DFT results

Q: What does GGA-PBE give for zinc blende Si0.5Ge0.5?
A: The incompressibility is 74 GPa.

Q: What does GGA-PBE give for VMn (space group Pm-3m, No. 221)?
A: The incompressibility is 240 GPa.

Q: What does r²SCAN give for RhAl (space group R-3m, No. 166)?
A: The incompressibility is 189 GPa.

Task: estimate the PET-OMat-S (machine-learned potential) result for CrTiNbN3 (space group P3m1).
Answer: incompressibility 245 GPa

Task: estimate the SevenNet-l3i5 (machine-learned potential) result for Ga2AlSb3 (space group Imm2, No. 44).
Answer: incompressibility 32 GPa

Task: estimate the PET-OMat-S (machine-learned potential) result for Ti2CoCuSn2 (space group P3m1, No. 156).
Answer: incompressibility 105 GPa

Q: What does LDA give for KNaSe (space group P4/nmm, No. 129)?
A: The incompressibility is 24 GPa.

Q: What does GGA-PBEsol give for MgZn2Se3 (space group P3m1, No. 156)?
A: The incompressibility is 58 GPa.